With SevenNet-l3i5 (machine-learned potential), we obtain for a phosphorus substitutional on selenium (site 2 of 4) in NbMo$_{3}$Se$_{8}$ (space group P$\bar{6}$m2, no. 187) (sublattice concentration 1/24) (remark: doubtful: it includes the strain energy of another functional's geometry) a substitution energy of 0.48 eV. Calculations on a zinc substitutional on aluminum in AgAlSe$_{2}$O$_{8}$ (space group C2/m, no. 12) (sublattice concentration 1/4) with r²SCAN yield a substitution energy of 5.21 eV. Calculations on a vanadium substitutional on niobium in NbMoRuC (space group P$\bar{6}$m2, no. 187) (sublattice concentration 1/8) with r²SCAN yield a substitution energy of -0.19 eV. With HSE, we obtain for Br substituting for S in Sc3Te2S2 (space group P-1) (1 in 10) (remark: doubtful: it includes the strain energy of another functional's geometry) a substitution energy of 1.60 eV.